crystal, case, functional, Wiberg bond index between La and coordinated ammonia, smallest La–O(water) Wiberg bond index (WBI), highest WBI among the La–H2O bonds
aqueous-phase [La(NH3)(H2O)7]3+, tetragonal antiprism in the singlet state, ωB97M-V/SMD//B3LYP-D4 with no outer waters, 0.29, 0.25, 0.27